Simulation summary

With HISS, we obtain for interstitial Cl near the interface of amorphous HfO2 on amorphous InGaZn4O7 (3.2 Å into the amorphous InGaZn4O7 from interface 2, bonded to 3 Hf + 1 In + 1 Zn at charge +3, bonded to 2 Zn at charge -1) (remark: one site in one model; a metastable level in HSE06; the same calculation in HSE06 missed its lab check) a Fermi level above the amorphous InGaZn4O7 VBM at which charge states 0 and -1 have equal formation energy of 1.99 eV.

Calculations on Hf on Zn's site with added H near the interface of amorphous Al2O3 on amorphous InGaZn4O7 (2.3 Å into the amorphous InGaZn4O7 from interface 1) with DFT-r2SCAN (remark: one site in one model; one charge is only metastable; its depth differs with its charge; not checked against measurements) yield a Fermi level above the amorphous InGaZn4O7 VBM at which charge states +3 and +2 have equal formation energy of 3.85 eV.